According to revTPSS, Ta₃Nb₃Zn₂ (#155) (m/n superlattice, m = 1, n = 1) has an electronic DOS in a window of about ±0.4 eV centered on the Fermi energy of 1.250 states/eV per atom.

According to r2SCAN meta-GGA, ScSe (#194) has an electronic DOS in a window of about ±0.4 eV centered on the Fermi energy of 0.508 states/eV per atom.

At the DFT (PBEsol) level, Cu₆InSn (#123) (m/n superlattice, m = 1, n = 1) shows an electronic DOS in a window of about ±0.4 eV centered on the Fermi energy of 0.279 states/eV per atom.

At the DFT-LDA level, SrPtSi₂Ge (#107) shows an electronic DOS in a window of about ±0.4 eV centered on the Fermi energy of 0.299 states/eV per atom.

According to HSE06 hybrid DFT, Al (#63) has an electronic DOS in a window of about ±0.4 eV centered on the Fermi energy of 0.336 states/eV per atom.

At the DFT (PBEsol) level, Fe₂Pt₃Co (#123) shows an electronic DOS in a window of about ±0.4 eV centered on the Fermi energy of 0.934 states/eV per atom, a spin polarisation in the vicinity of the Fermi level of -43.55 % and a maximum atom-resolved spin moment of 2.899 Bohr magnetons.

At the rev-vdW-DF2 level, ZrNb₂MoS₈ (#8) shows an electronic DOS in a window of about ±0.4 eV centered on the Fermi energy of 0.564 states/eV per atom.

According to DFT (PBEsol), HfTiNi₃CuGa₂ (#156) (m/n superlattice, m = 2, n = 2) has an electronic DOS in a window of about ±0.4 eV centered on the Fermi energy of 0.561 states/eV per atom.